Simulation summary

According to LDA, LaScGa2 in P4/mmm (uniaxially strained by +1% along [001]) has a cell volume per atom of 21.0 Å^3/atom.

At the r2SCAN level, Nb6InSn in Pm-3 (uniaxially strained by -2% along [001]) shows a density of electronic states g(E) within roughly 0.2 eV on either side of the Fermi level of 1.332 states/eV per atom and a longitudinal stress in uniaxial tension (+) or compression (−) of -3.198 GPa.

According to r2SCAN, NbNi in P2_1/m (remark: without LO-TO splitting) has an ω_max(Γ) of 253 1/cm.

At the r2SCAN level, Cd2Zn3SeTe4 in R3m shows an effective mass of electrons of 0.11 m₀.